crystal, case, theory, remark, result
amorphous In-Ga-Zn oxide (In:Ga:Zn = 1:2:1), "O atom (neighbours Ga at 1.91 Å (which has 3 O), In at 2.09 Å (6 O), In at 2.10 Å (6 O); 3.18 Å from the defect) at an O vacancy (charge 0; the missing O was bonded to 1 In and 2 Ga; nearest metals Ga at 1.5 Å, Ga at 1.8 Å, In at 2.9 Å, In at 2.9 Å and Zn at 3.2 Å)", LAK ΔSCF on r2SCAN geometries, not checked against measurements; a learned potential made the glass, O 1s XPS binding energy shift vs. the mean over O atoms in the defect-free film -0.37 eV
amorphous SiO2 with an amorphous Hf0.5Zr0.5O2 overlayer, O atom (bonded to 1 Si at 1.61 Å and 1 Zr at 1.94 Å with an angle of 136°; 2.8 Å from the defect's centre; 0.4 Å into the amorphous SiO2 from the interface) at an O vacancy (charge 0; 0.3 Å into the amorphous Hf0.5Zr0.5O2 from the interface) in a stack, PBEsol ΔSCF on HSE06 geometries, atoms' shifts narrowly missed their lab check; one small model of the interface, "O 1s BE shift vs. the same atom without the defect -0.12 eV; initial-state part of the defect-induced O 1s BE shift (same atom, with vs. without the defect) 0.05 eV; final-state (screening) contribution to the O 1s binding energy shift relative to the same atom in the defect-free structure -0.17 eV"
amorphous SiO2 with an amorphous Al2O3 overlayer, O atom (bonded to 3 Al at 1.76 to 1.82 Å; 2.6 Å from the defect's centre; 2.9 Å into the amorphous Al2O3 from the interface) at an O vacancy (charge 0; 5.2 Å into the amorphous Al2O3 from the interface) in a stack, HSE06 ΔSCF, atoms' shifts narrowly missed their lab check; one small model of the interface, ΔBE(O 1s) vs. the interior mean of defect-free amorphous Al2O3 0.64 eV
amorphous InGa3Zn2O8 with an amorphous HfO2 overlayer, O atom (bonded to 1 Zn at 1.99 Å and 2 Hf at 1.99 to 2.14 Å; at the interface) in a stack, r2SCAN ΔSCF on HSE06 geometries, atoms' shifts narrowly missed their lab check; one small model of the interface, core-level O 1s binding-energy shift (relative to the mean line inside the atom's own layer) -0.82 eV
a-HfO2/1L-MoS2 heterostructure, O atom (bonded to 3 Hf at 2.02 to 2.25 Å; 1.9 Å from the defect's centre; 4.9 Å into the amorphous HfO2 from the interface) at an O vacancy (charge +2; 5.1 Å into the amorphous HfO2 from the interface) in a stack, PBEsol ΔSCF on HSE06+D3(BJ) geometries, atoms' shifts narrowly missed their lab check; one small model of the interface; includes a wider rearrangement of the stack, "O 1s BE shift vs. the same atom without the defect 0.55 eV; initial-state part of the defect-induced O 1s BE shift (same atom, with vs. without the defect) 0.59 eV; final-state (screening) contribution to the O 1s binding energy shift relative to the same atom in the defect-free structure -0.04 eV"
amorphous In-Ga-Zn oxide (In:Ga:Zn = 1:4:1), "O atom (neighbours Ga at 1.82 Å (which has 4 O), Ga at 1.87 Å (5 O), Ga at 2.03 Å (5 O); 2.81 Å from the defect) at an O vacancy (charge 0; the missing O was bonded to 1 In and 2 Ga; nearest metals Ga at 1.8 Å, In at 1.8 Å, Ga at 2.6 Å, Ga at 3.3 Å and Ga at 3.3 Å)", HSE06 ΔSCF on r2SCAN geometries, not checked against measurements; a learned potential made the glass, O 1s XPS binding energy shift vs. the mean over O atoms in the defect-free film -0.29 eV
amorphous In-Ga-Zn oxide (In:Ga:Zn = 10:1:1), O atom (of those within 4 Å) whose 1s level changes most at an O vacancy (charge 0), HSE06 ΔSCF on r2SCAN geometries, not checked against measurements; a learned potential made the glass; some sites may ionize in a larger cell; some sites aren't minima in HSE06; some sites include a lasting rearrangement of the glass, "mean O 1s binding energy of 26 sites minus that of all O atoms in the defect-free film 0.03 eV; O 1s core-level shift (CLS) from the mean O 1s BE of the defect-free film, minimum across 26 sites -0.61 eV; O 1s BE shift vs. the defect-free film's O mean (highest of 26 sites) 0.68 eV; O 1s binding energy shift scatter (1σ, 26 sites) 0.38 eV; ΔE_B(O 1s) averaged over the 4 sites with a first coordination shell of 2 In and 1 Ga, measured from the mean O value in the film without defects 0.16 eV; mean O 1s core-level binding-energy shift over the 6 sites bonded to 3 In (relative to the O mean in the defect-free film) -0.22 eV"
monoclinic HfO2(001) on amorphous SiO2, O atom (bonded to 2 Hf at 1.91 to 1.95 Å with an angle of 141°; 5.1 Å from the defect's centre; 1.0 Å into the monoclinic HfO2 from the interface) at interstitial H (charge -1; 4.2 Å into the monoclinic HfO2 from the interface) in a stack, HSE06 ΔSCF, atoms' shifts narrowly missed their lab check; one small model of the interface, O 1s binding energy shift with respect to the average peak position within the monoclinic HfO2 without the defect -0.76 eV